LiFe3C (space group Pm-3m) by PBEsol+SOC → mean density of states in a window of roughly ±0.4 eV centred on EF 0.853 states/eV per atom, maximum local spin moment 1.747 μ_B, largest orbital moment magnitude on any atom 0.074 μ_B
CaZnAsH (space group R-3m), (11-20) face, 6.1 Å film by r2SCAN meta-GGA → computed minimum direct energy gap 1.425 eV
BaPdP (space group P2_13), S replacing P (S_P), 1 in 16 by r2SCAN+D3(BJ)+SOC (remark: doubtful: it includes the strain energy of another functional's geometry) → substitution energy -0.7 eV
Mg2Au4Sn (space group C2/m), neutral Sn vacancy (V_Sn), 42-atom cell by SOGGA → mean density of states in a window of roughly ±0.4 eV centred on EF 0.308 states/eV per atom
Ca2VMnO7 (space group Cm) by OFR2 → maximum local spin moment 1.513 μ_B
MnNi2 (space group I4_1/amd), (101) face, 10.4 Å film by r2SCAN+rVV10 → surface energy per unit area 2.7 J/m^2
CoS2O6F2 (space group P-3), sheet, 1 layer by SOGGA → ionization potential 5.8 eV
In2AlBSb4 (space group Cm), (010) surface, 10.7 Å film by DFT (PBEsol) → ionization potential 4.6 eV